Calculated properties

DFT-PBEsol run on IrMnHf in Imma finished: E_f = -0.6 eV per atom
hybrid DFT (HSE06) run on Hf2WO6 in C2 (remark: doubtful: it includes the strain energy of another functional's geometry) finished: E_f = -2.6 eV per atom